First-principles data

compound  space group  case  observed  method  remark  ionization energy [eV]
tetragonal AgInSe$_{2}$  -  (110) slab, 8.6 Å film  -  r2SCAN  -  5.89
Cs$_{3}$ReO$_{4}$  I$\bar{4}$2m  (100) slab, 10.1 Å film  -  r2SCAN  -  2.96
KAsSeO6  P312  (11-20) surface, 9.7 Å film  -  PBEsol  -  7.28
Hf$_{2}$ZrSn$_{2}$S$_{10}$  Cm  ultrathin sheet, 1 layer  -  GAM  -  6.70
FrRbCu2Te2  Cm  (010) surface, 6.5 Å film  -  PBEsol  -  3.81
Na$_{2}$LiCoH$_{6}$  P$\bar{3}$m1  (11$\bar{2}$0) slab, 10.0 Å film  -  HSE06  -  5.99
AuBiO$_{2}$  -  (001) slab, about 12 Å thick (on the ordered crystal's own axes)  -  PBEsol  -  4.77
aragonite CaCO$_{3}$  -  (001) slab, 15.9 Å film  -  r2SCAN  -  5.29
Cu$_{2}$GeS$_{3}$  Fdd2  (010) slab, 16.7 Å film  -  mBEEF  -  5.39
HRhS$_{2}$  Pmn2$_{1}$  ultrathin sheet, 2 layers  -  TM  -  5.39
SrTiSb$_{2}$  R$\bar{3}$m  (11$\bar{2}$0) slab, 4.1 Å film  -  HSEsol  doubtful: this k-mesh is coarse for a metal  4.47
CdZn2Se3  P3m1  (11-20) surface, 6.1 Å film  -  PBE0@PBE  -  6.73
InAs  P4$_{2}$/mnm  (001) slab, 10.8 Å film  InAs (F-43m): ionisation energy = 5.31 eV (photothreshold)  HSE06  -  5.20
ordered Mg$_{0.5}$Zn$_{0.5}$O  Pmc2$_{1}$  (010) slab, 11.2 Å film  -  r2SCAN  -  5.21
KNaC2  Pnma  (010) surface, 13.6 Å film  -  r2SCAN+D3(BJ)-ATM  -  4.92
ZrTi$_{2}$Sn$_{2}$Se$_{10}$  C2/m  ultrathin sheet, 2 layers  -  r2SCAN  -  5.88
Mg3SSe2  Immm  (100) surface, 5.7 Å film  -  PBEsol  -  4.61
Sc$_{2}$Zn$_{2}$O$_{5}$  P$\bar{3}$m1  (10$\bar{1}$0) slab, 11.0 Å film  -  HISS  -  7.21
MnSe  P63mc  (10-10) surface, 7.2 Å film  -  HSE06  not the ground state  5.43
LiSnAs  R-3m  (10-11) surface, 7.2 Å film  -  PBEsol  -  3.66
ordered PbS$_{0.25}$Se$_{0.75}$  P2$_{1}$/m  (100) slab, 8.6 Å film  -  r2SCAN  -  4.75
Li9BiSb2  Immm  (001) surface, 20.8 Å film  -  LDA  -  3.97
YTaN$_{2}$O  Pmc2$_{1}$  (010) slab, 10.9 Å film  -  vdW-DF-C09  -  4.99
Zn$_{2}$OS  I$\bar{4}$2d  (110) slab, 3.5 Å film  -  HSE06  -  7.12